First-principles data

harmonic transition-state theory on optB88-vdW//rev-vdW-DF2 gives CHCNC* → CHC* + CN* on Ru(10-15) (remark: the same calculation in rev-vdW-DF2 missed its lab check on barriers) a log10 of the forward rate constant in s⁻¹ at 200 °C of 8.4, a log10 of the forward rate constant in s⁻¹ at 300 °C of 9.4, a log10 of the forward rate constant in s⁻¹ at 400 °C of 10.2 and a base-10 logarithm of the per-site reverse rate constant in s⁻¹ at 300 °C and unit coverages of -7.1.
harmonic transition-state theory on rev-vdW-DF2 predicts that the reaction COOH* → CO* + OH* on Ir(211) (remark: this method missed its lab check on barriers) has a log10 of the forward rate constant in s⁻¹ at 200 °C of 9.3, a log10 of the forward rate constant in s⁻¹ at 300 °C of 10.0, a log10 of the forward rate constant in s⁻¹ at 400 °C of 10.6 and a base-10 logarithm of the per-site reverse rate constant in s⁻¹ at 300 °C and unit coverages of 0.1.
harmonic transition-state theory on rev-vdW-DF2 predicts that breakdown of CH₃NCH₂CH already adsorbed on Ni/Si-terminated NiSi(111) into CH₃N* and CH₂CH* (remark: this method missed its lab check on barriers) has a log10 of the forward rate constant in s⁻¹ at 200 °C of -0.5, a log10 of the forward rate constant in s⁻¹ at 300 °C of 1.9, a log10 of the forward rate constant in s⁻¹ at 400 °C of 3.6 and a base-10 logarithm of the per-site reverse rate constant in s⁻¹ at 300 °C and unit coverages of -3.7.
harmonic transition-state theory on r2SCAN+rVV10//rev-vdW-DF2 gives SiClI_ad → SiI_ad + Cl_ad on PtSi (011) (Si-terminated, axes b < a < c) (remark: the same calculation in rev-vdW-DF2 missed its lab check on barriers) a log10 of the forward rate constant in s⁻¹ at 200 °C of 9.7, a log10 of the forward rate constant in s⁻¹ at 300 °C of 10.2, a log10 of the forward rate constant in s⁻¹ at 400 °C of 10.6 and a base-10 logarithm of the per-site reverse rate constant in s⁻¹ at 300 °C and unit coverages of 4.7.
harmonic transition-state theory on rev-vdW-DF2 gives the reaction Ti(N(CH3)2)3(Cp)* → Ti(N(CH3)2)2(Cp)* + N(CH3)2* on Al-terminated Al3Ti(110) (remark: this method missed its lab check on barriers) a log10 of the forward rate constant in s⁻¹ at 200 °C of 5.7, a log10 of the forward rate constant in s⁻¹ at 300 °C of 6.7, a log10 of the forward rate constant in s⁻¹ at 400 °C of 7.5, a base-10 logarithm of the per-site reverse rate constant in s⁻¹ at 300 °C and unit coverages of -5.2 and a log10 of the reactive sticking coefficient at 300 °C of -4.6.
harmonic transition-state theory on RPBE//rev-vdW-DF2 gives cyclo[CH₂CH₂CH₂CH₂CH₂CH]_ads → cyclo[CH₂CH₂CH₂CH₂CHCH]_ads + H_ads at the rhodium (211) surface a log10 of the forward rate constant in s⁻¹ at 200 °C of 10.6, a log10 of the forward rate constant in s⁻¹ at 300 °C of 11.1, a log10 of the forward rate constant in s⁻¹ at 400 °C of 11.4 and a base-10 logarithm of the per-site reverse rate constant in s⁻¹ at 300 °C and unit coverages of 6.5.
harmonic transition-state theory on optB88-vdW//rev-vdW-DF2 predicts that *CH₂CO → *CH₂C + *O over Mo(110) (remark: the same calculation in rev-vdW-DF2 missed its lab check on barriers) has a log10 of the forward rate constant in s⁻¹ at 200 °C of 8.8, a log10 of the forward rate constant in s⁻¹ at 300 °C of 9.6, a log10 of the forward rate constant in s⁻¹ at 400 °C of 10.1, a base-10 logarithm of the per-site reverse rate constant in s⁻¹ at 300 °C and unit coverages of -4.8 and a log10 of the reactive sticking coefficient at 300 °C of 0.0.
harmonic transition-state theory on RPBE//rev-vdW-DF2 gives HI(ads) + O(ads) → OH(ads) + I(ads) on Si-terminated TaSi₂(10-12) (remark: the surface itself rearranges) a log₁₀(k1/s⁻¹), forward step, per site with θ = 1 for each adsorbed reactant, T = 200 °C of 10.7, a log₁₀(k1/s⁻¹), forward step, per site with θ = 1 for each adsorbed reactant, T = 300 °C of 11.0, a log₁₀(k1/s⁻¹), forward step, per site with θ = 1 for each adsorbed reactant, T = 400 °C of 11.2 and a base-10 logarithm of the per-site reverse rate constant in s⁻¹ at 300 °C and unit coverages of 6.9.
harmonic transition-state theory on RPBE//rev-vdW-DF2 gives the decomposition of chemisorbed or physisorbed NH₃ to surface-bound NH₂ and H on Al/Rh-terminated RhAl(110) a log10 of the forward rate constant in s⁻¹ at 200 °C of 1.9, a log10 of the forward rate constant in s⁻¹ at 300 °C of 3.8, a log10 of the forward rate constant in s⁻¹ at 400 °C of 5.1, a base-10 logarithm of the per-site reverse rate constant in s⁻¹ at 300 °C and unit coverages of 4.1 and a log10 of the reactive sticking coefficient at 300 °C of -8.4.
harmonic transition-state theory on r2SCAN+rVV10//rev-vdW-DF2 predicts that the reaction CH3C(O)CHC(CH2)O* → CH3C(O)CHC(CH)O* + H* on Si-terminated CoSi2(111) (remark: the same calculation in rev-vdW-DF2 missed its lab check on barriers; the surface itself rearranges) has a log10 of the forward rate constant in s⁻¹ at 200 °C of 5.0, a log10 of the forward rate constant in s⁻¹ at 300 °C of 6.4, a log10 of the forward rate constant in s⁻¹ at 400 °C of 7.4 and a base-10 logarithm of the per-site reverse rate constant in s⁻¹ at 300 °C and unit coverages of 3.9.
harmonic transition-state theory on rev-vdW-DF2 gives the reaction cyclo[CH2CH2CH2CH2CH2CH]* → cyclo[CH2CH2CH2CH2CHCH]* + H* on Ru/Si-terminated CsCl-type RuSi(110) (remark: this method missed its lab check on barriers) a log10 of the forward rate constant in s⁻¹ at 200 °C of 5.3, a log10 of the forward rate constant in s⁻¹ at 300 °C of 6.8, a log10 of the forward rate constant in s⁻¹ at 400 °C of 7.8 and a base-10 logarithm of the per-site reverse rate constant in s⁻¹ at 300 °C and unit coverages of 5.5.
harmonic transition-state theory on rev-vdW-DF2 gives the surface reaction Ta(CH₃O)₃* → Ta(CH₃O)₂* + CH₃O* on the N termination of ε-phase TaN(10-11) (remark: this method missed its lab check on barriers) a log10 of the forward rate constant in s⁻¹ at 200 °C of 7.0, a log10 of the forward rate constant in s⁻¹ at 300 °C of 8.0, a log10 of the forward rate constant in s⁻¹ at 400 °C of 8.7 and a base-10 logarithm of the per-site reverse rate constant in s⁻¹ at 300 °C and unit coverages of 3.8.
harmonic transition-state theory on optB88-vdW//rev-vdW-DF2 predicts that splitting of adsorbed CN into adsorbed carbon and adsorbed N on Si-terminated Mo₅Si₃(110) (remark: the same calculation in rev-vdW-DF2 missed its lab check on barriers) has a log10 of the forward rate constant in s⁻¹ at 200 °C of -9.4, a log10 of the forward rate constant in s⁻¹ at 300 °C of -5.6, a log10 of the forward rate constant in s⁻¹ at 400 °C of -2.9 and a base-10 logarithm of the per-site reverse rate constant in s⁻¹ at 300 °C and unit coverages of -3.8.
harmonic transition-state theory on r2SCAN+rVV10//rev-vdW-DF2 gives the elementary step AlHF₂* + * → AlF₂* + H* on RuAl(100) with Al termination (remark: the same calculation in rev-vdW-DF2 missed its lab check on barriers) a log10 of the forward rate constant in s⁻¹ at 200 °C of -1.0, a log10 of the forward rate constant in s⁻¹ at 300 °C of 1.5, a log10 of the forward rate constant in s⁻¹ at 400 °C of 3.3, a base-10 logarithm of the per-site reverse rate constant in s⁻¹ at 300 °C and unit coverages of 10.1 and a log10 of the reactive sticking coefficient at 300 °C of 0.0.
harmonic transition-state theory on r2SCAN+rVV10//rev-vdW-DF2 predicts that the reaction Mo(NH)(PF3)2* → Mo(PF3)2* + NH* on Mo/N-terminated β-Mo2N(001) (remark: the same calculation in rev-vdW-DF2 missed its lab check on barriers) has a log10 of the forward rate constant in s⁻¹ at 200 °C of 8.1, a log10 of the forward rate constant in s⁻¹ at 300 °C of 9.0, a log10 of the forward rate constant in s⁻¹ at 400 °C of 9.6 and a base-10 logarithm of the per-site reverse rate constant in s⁻¹ at 300 °C and unit coverages of 8.8.
harmonic transition-state theory on optB88-vdW//rev-vdW-DF2 predicts that loss of one I atom from adsorbed SiBrI₂ to the surface, forming SiBrI* and I*, on Si-terminated WSi₂(112) in the tetragonal phase (remark: the same calculation in rev-vdW-DF2 missed its lab check on barriers) has a log10 of the forward rate constant in s⁻¹ at 200 °C of 12.1, a log10 of the forward rate constant in s⁻¹ at 300 °C of 12.1, a log10 of the forward rate constant in s⁻¹ at 400 °C of 12.1 and a base-10 logarithm of the per-site reverse rate constant in s⁻¹ at 300 °C and unit coverages of 7.2.